DFT results

[GGA-PBE] MgZr2ON2 (I4/mmm, No. 139): density = 6.00 g/cm³, energy above competing phases = 109 meV/atom, cohesive energy = 6.54 eV/atom, states at Fermi level = 0.17 per eV per atom